First-principles data

We ran rev-vdW-DF2 on the decomposition of SiH₂Cl₂* to SiH₂Cl* + Cl* over silicon-terminated TaSi₂(101̄2) with preadsorbed iodine (6.5 atoms/nm²) (in-plane cell area 1.53 nm²) (remark: the layer rearranges into a higher form than its reference, and a lower one may exist; the search may have missed a lower arrangement of the layer) and found that its TS Cl···Si distance (bond cleavage) is 2.28 Å, its ν_imag of the transition state (magnitude, slab frozen) is 68 cm-1, its q_Bader(ads) at the TS is -0.31 e and its ZPE correction to the forward barrier is -0.03 eV.